First-principles data

| Formula | Symmetry | Method | Remark | Heat of formation [eV atom⁻¹] | experimental value |
|---|---|---|---|---|---|
| wurtzite GaP | P6₃mc | r²SCAN | doubtful: it includes the strain energy of another functional's geometry | -0.5 | GaP (F-43m): formation enthalpy = -24 kcal/mol, or -0.52 eV/atom (298 K) |
| Be₄Zn₆Se₃STe₆ | Pm | PBE | - | -0.5 | - |
| CdNi₂O₄ | Fd3̄m | r²SCAN | doubtful: it includes the strain energy of another functional's geometry | -1.1 | - |
| MgHg₂ | C2/m | PBEsol | - | -0.2 | MgHg2 (I4/mmm): formation enthalpy = -60.5 kJ/mol, or -0.209 eV/atom (298 K, Knudsen effusion mass spectrometry) |